Calculations on O_i point defect near the interface of a-SiO$_{2}$ on a-InGaZnO$_{4}$ (6.2 Å from interface 2 on the amorphous InGaZnO$_{4}$ side, bonds to 1 In, 1 O, 1 Zn in charge state +2 and to 2 Ga, 1 In, 1 Zn in charge state -2) with TASK (remark: one site in one model; a metastable level in HSE06; the glass itself may hold the carrier; includes a wider rearrangement of the stack; not converged with the cell's size; its depth differs with its charge; the same calculation in HSE06 missed its lab check) yield a transition level above valence band of amorphous InGaZnO4 (-1/-2) of 0.74 eV.